Simulation summary

trigonal SnPBr (space group P3m1), at 0.5 GPa by r²SCAN+rVV10 -> relative volume change -1.901 %
trigonal ScAlN2 (space group P3m1), at 16 GPa by PBE -> relative volume change -12.34 %
tetragonal CsLiCoF4 (space group P4/mmm), at 4.5 GPa by r2SCAN -> relative volume change -8.955 %
orthorhombic SiC3 (space group Pmm2), at 8 GPa by PBE+D3(BJ) -> relative volume change -13.25 %
hexagonal WReTe4 (space group P-6m2), at 1.5 GPa by rev-vdW-DF2 -> relative volume change -3.880 %
β-Fe2PO5 (space group I41/amd), at 10 GPa by r2SCAN -> relative volume change -4.967 %
trigonal Ga2TeSe (space group P3m1), at 8 GPa by PBE+D3(BJ) -> relative volume change -14.90 %
La3Si2 (space group P4/mbm), at 2 GPa by LDA -> relative volume change -2.800 %
hexagonal MoReS4 (space group P-6m2), at 4 GPa by PBE+D3(BJ) -> relative volume change -5.626 %
hexagonal TaCr5N6 (space group P-6m2), at 12 GPa by PBE -> relative volume change -3.273 %
tetragonal Ba3Zr2S4Te3 (space group I4mm), at 2 GPa by PBE -> relative volume change -4.815 %
rhombohedral Li2TaNbO6 (space group R3), at 2 GPa by PBEsol -> relative volume change -1.550 %
rhombohedral LuAgPF (space group R3m), at 4 GPa by PBE+D3(BJ) -> relative volume change -3.834 %
tetragonal Sr2ZrRuO6 (space group P4/mmm), at 8 GPa by PBE -> relative volume change -4.759 %
AgCuS (space group P4/nmm), at 8 GPa by PBEsol -> relative volume change -6.436 %
tetragonal W3MoSe12 (space group P4), at 1 GPa by PBE+D3(BJ) -> relative volume change -4.434 %
La2NiSiO6 (space group P4/mmm), at 3 GPa by PBEsol (remark: not the ground state) -> relative volume change -1.422 %
tetragonal SrHfCu2Sb4 (space group P4mm), at 4 GPa by PBE -> relative volume change -5.832 %
hexagonal Al2BN3 (space group P63mc), at 4 GPa by r2SCAN -> relative volume change -1.610 %
hexagonal ReB2 (space group P63/mmc), at 4 GPa by r2SCAN -> relative volume change -1.106 %
tetragonal gallium antimonide (space group I-4m2), at 1.5 GPa by r2SCAN -> relative volume change -2.315 %
LiNbO2 (space group P3m1), at 2 GPa by PBE+D3(BJ) -> relative volume change -1.604 %
hexagonal Mn2AlAs3 (space group P-6m2), at 6 GPa by PBEsol (remark: doubtful: the run may have ended in a false, metastable or unconverged electronic or spin state) -> relative volume change -6.379 %
Ta5NbN6 (space group R3), at 3 GPa by PBEsol -> relative volume change -1.161 %
rhombohedral Sn4GeSeTe4 (space group R3m), at 3 GPa by PBE -> relative volume change -7.366 %
SiC (space group P3m1), at 0.5 GPa by rev-vdW-DF2 -> relative volume change -0.564 %
hexagonal CaGa2 (space group P63/mmc), at 2 GPa by PBE -> relative volume change -3.840 %
rhombohedral PbMgSSe (space group R3m), at 2 GPa by PBE -> relative volume change -4.684 %
Co4GeSi3 (space group R3), at 2.5 GPa by PBE -> relative volume change -1.150 %
trigonal InAl3N4 (space group P3m1), at 6 GPa by PBEsol -> relative volume change -3.098 %
LuIn2Bi2As (space group P-6m2), at 1.5 GPa by LDA -> relative volume change -4.115 %
tetragonal Pb2TiNbO6 (space group P4/mmm), at 5 GPa by PBEsol -> relative volume change -2.463 %